RPBE predicts that NH2 adsorbed on the bare (0001) facet of Ru (coverage 0.99 per nm², intact) (remark: the same calculation in r2SCAN+rVV10 missed its lab check) has an adsorption energy (negative if bound) of -2.69 eV.